{"compound": "SnZr2", "space_group": "No. 140", "method": "GGA-PBEsol", "density of states within about 0.2 eV of the Fermi level [states/eV per atom]": 0.515}